Calculated properties

Boltzmann equation in r2SCAN run on InMg2N (space group P6_3/mmc, no. 194) (remark: without scattering by electrons; metallic, and in good metals electrons carry most of the heat; the lattice part leaves out scattering by electrons, so may be too high) finished: r²SCAN Wiedemann-Franz electronic thermal conductivity κel at 300 K = 18.00 W/mK, κL,max/κL,min at 300 K (r2SCAN, BTE) = 4.85, smallest eigenvalue of the κL tensor at 300 K (r2SCAN-BTE) = 1.85 W/mK, isotropic average of the lattice thermal conductivity at 300 K at the r2SCAN level = 6.6 W/mK
Boltzmann equation in r2SCAN+rVV10 run on AsCuGeTe (space group R3m, no. 160) (remark: without scattering by electrons; metallic, and in good metals electrons carry most of the heat; the lattice part leaves out scattering by electrons, so may be too high) finished: r²SCAN Wiedemann-Franz electronic thermal conductivity κel at 300 K = 15.00 W/mK, κL,max/κL,min at 300 K (r2SCAN, BTE) = 1.05, smallest eigenvalue of the κL tensor at 300 K (r2SCAN-BTE) = 12.68 W/mK, average lattice thermal conductivity at 300 K from the Boltzmann transport equation with r2SCAN = 13.09 W/mK